1. Cu3MnO4 in P42/mmc: r2SCAN+U magnetization M 0.00 μ_B/atom